Computed values

HSE06 on HSE06+D3(BJ) geometries predicts that an O atom (bonded to 2 Si at 1.62 to 1.65 Å with an angle of 119°; 2.7 Å from the defect's centre; 6.0 Å into the amorphous SiO2 from the other interface) at an O vacancy (charge 0; 7.6 Å into the amorphous SiO2 from the interface) in a stack of amorphous SiO2 on monolayer MoS2 (remark: one small model of the interface) has an intrinsic-atomic-orbital (IAO) charge of O (ground state) of -0.92 e.
DFT-HSE06 gives an O atom (bonded to 2 Si at 1.60 to 1.66 Å with an angle of 138°; 1.6 Å from the defect's centre; 0.8 Å into the Si from the interface) at a Si dangling bond (backed by two Si and one O) (charge +1; 1.7 Å into the Si from the interface) in a stack of SiO2 on Si(001) (remark: one small model of the interface) an intrinsic-atomic-orbital (IAO) charge of O (ground state) of -0.85 e.
DFT-HSE06 predicts that an O atom (bonded to 3 Ga at 1.87 to 1.92 Å; 3.0 Å from the defect's centre; 4.6 Å into the amorphous InGaZnO4 from the other interface) at an O vacancy (charge +2; 6.5 Å into the amorphous InGaZnO4 from the interface) in a stack of non-crystalline HfO<sub>2</sub> layer over a non-crystalline InGaZnO<sub>4</sub> underlayer (remark: one small model of the interface) has an intrinsic-atomic-orbital (IAO) charge of O (ground state) of -0.78 e.
DFT-HSE06 gives an O atom (bonded to 2 Hf at 2.00 to 2.06 Å and 1 Zn at 2.01 Å; 1.0 Å from the defect's centre; 0.9 Å into the amorphous HfO2 from the interface) at an O vacancy (charge +2; 0.1 Å into the amorphous HfO2 from the interface) in a stack of non-crystalline HfO<sub>2</sub> layer over a non-crystalline In<sub>3</sub>GaZn<sub>2</sub>O<sub>8</sub> underlayer (remark: one small model of the interface; includes a wider rearrangement of the stack; atoms move off their sites) an intrinsic-atomic-orbital (IAO) charge of O (ground state) of -0.90 e.
DFT-HSE06 gives an O atom (bonded to 1 Zn at 1.95 Å and 2 In at 2.07 Å; 5.7 Å from the defect's centre; 6.8 Å into the amorphous In3GaZn2O8 from the interface) at an O vacancy (charge 0; 6.8 Å into the amorphous In3GaZn2O8 from the interface) in a stack of non-crystalline Al<sub>2</sub>O<sub>3</sub> layer over a non-crystalline In<sub>3</sub>GaZn<sub>2</sub>O<sub>8</sub> underlayer (remark: one small model of the interface; includes a wider rearrangement of the stack; atoms move off their sites) an intrinsic-atomic-orbital (IAO) charge of O (ground state) of -0.99 e.
DFT-HSE06 predicts that an O atom (bonded to 2 Si at 1.61 to 1.62 Å with an angle of 157°; 3.3 Å from the defect's centre; 2.2 Å into the amorphous SiO2 from the interface at the C face (000-1) of 4H-SiC) at a C dangling bond (backed by three Si) with added Cl (charge 0; 0.1 Å into the 4H-SiC from the interface at the C face (000-1) of 4H-SiC) in a stack of SiO<sub>2</sub> on polar 4H-SiC surfaces (remark: one small model of the interface) has an intrinsic-atomic-orbital (IAO) charge of O (ground state) of -0.91 e.
DFT-HSE06 gives an O atom (bonded to 1 Si at 1.61 Å and 2 Hf at 2.16 to 2.22 Å; 3.9 Å from the defect's centre; 1.0 Å into the amorphous HfO2 from the interface) at an O vacancy with added H (charge -1; 1.5 Å into the amorphous HfO2 from the interface) in a stack of amorphous HfO2 on amorphous SiO2 (remark: one small model of the interface) an intrinsic-atomic-orbital (IAO) charge of O (ground state) of -0.85 e.